Computed values

ordered ZnS₀.₅Se₀.₅ (P3m1, No. 156), [0001] axis strained uniaxially by +1%
functional: MACE-MPA-0 (machine-learned potential)
energy relative to the unstrained structure: 0.682 meV per atom
uniaxial stress (tension positive): 1.011 GPa